gaseous CoCp(CO), name: carbonyl(cyclopentadienyl)cobalt by binary-encounter-Bethe (BEB) theory on Hartree-Fock orbitals with an ωB97M-V threshold (remark: not checked against measurements) → total electron impact ionisation cross-section at 8 eV 0.0685 Å², total electron impact ionisation cross-section at 10 eV 0.565 Å², total electron impact ionisation cross-section at 12 eV 1.43 Å², total electron impact ionisation cross-section at 15 eV 2.62 Å²